Simulation summary

Crystal  Theory  Result
adsorbed gold atom on freestanding single-layer WS<sub>2</sub> (2H phase) under a biaxial tensile strain of 4%  dielectric-dependent range-separated hybrid r²SCAN  q at E<sub>F</sub> = E<sub>VBM</sub> + E<sub>g</sub>/2 0.00 e; highest stable charge state 1 e; lowest thermodynamically stable charge state 0.00 e
Zr-substitutional Ti in freestanding ML 1T-ZrSe<sub>2</sub>  r²SCAN+rVV10  q at E<sub>F</sub> = E<sub>VBM</sub> + E<sub>g</sub>/2 0.00 e